DFT results

mTASK run on HfMnAs2O8 (I-4m2), neutral Mn antisite on the As site (MnAs) (site 2 of 2), 36-atom supercell (remark: not the ground state) finished: total magnetic moment per cell = 17 μ_B, highest spin moment of any atom = 4.716 μ_B
DFT-PBEsol run on Y2SiGe2 (C2/m) finished: DOS within ~0.4 eV of EF = 0.325 states/eV per atom, enthalpy of mixing ΔH_mix from the Immm end members Y2Ge3 and Y2Si3 = 15.40 meV/atom
DFT (LDA) run on (11-20)-oriented PbGeTeO6 surface (P312), 10.2 Å thick film finished: calculated min. direct gap = 2.526 eV
DFT-PBEsol run on chalcopyrite ZnSiAs2, Ge at the Zn position (GeZn), 1 in every 10 substituted finished: substitution energy E_sub = 1.97 eV
DFT (r2SCAN) run on GdVO4 (I41/amd), (100) surface, 10.8 Å film finished: electron affinity (EA) = 4.41 eV
PET-OMAD-S (machine-learned potential) run on ordered Sr2Al0.5Ga2.5 (Amm2) finished: K0 = 34 GPa
DFT (r2SCAN) run on CoIrTiSi (F-43m) (remark: not the ground state) finished: formation energy = -0.80 eV atom⁻¹
r²SCAN+SOC run on Mg6RhAg (I4/mmm), (100) surface, 6.8 Å film (remark: doubtful: it includes the strain energy of another functional's geometry) finished: surface energy per unit area = 0.96 J/m²